Computed values

Task: estimate the r²SCAN result for neutral B in an interstitial position in ScPt6Al [P4/mmm] (supercell of 32 atoms).
Answer: largest shift of a host atom 0.140 Å

Q: What does r²SCAN give for a neutral Ti interstitial in MgZr2Ti [P4/mmm] (36-atom cell)?
A: The largest shift of a host atom is 0.528 Å.

Task: estimate the r²SCAN result for a neutral O vacancy defect (site 4 of 5) in La2BiO5 [C2] (supercell of 32 atoms).
Answer: largest shift of a host atom 1.122 Å

Task: estimate the HSE06 result for neutral H in an interstitial position in Sr2SnS3Se [Ama2] (supercell of 28 atoms).
Answer: largest shift of a host atom 0.729 Å

Q: What does HSE06 give for a neutral O self-interstitial in TiSiO4 (titanium orthosilicate) [P-421m] (supercell of 48 atoms)?
A: The largest shift of a host atom is 0.970 Å.

Q: What does r²SCAN give for a neutral Zn self-interstitial in Zr8ZnN4 [P-1] (supercell of 26 atoms)?
A: The largest shift of a host atom is 1.046 Å.

Task: estimate the r²SCAN result for a neutral Ni-on-Ta antisite in TaNiSi [Pnma] (supercell of 24 atoms).
Answer: largest shift of a host atom 0.109 Å

Task: estimate the PBEsol result for a neutral Mg self-interstitial in MgY5Sc4 [P4/mmm] (supercell of 40 atoms).
Answer: largest shift of a host atom 2.444 Å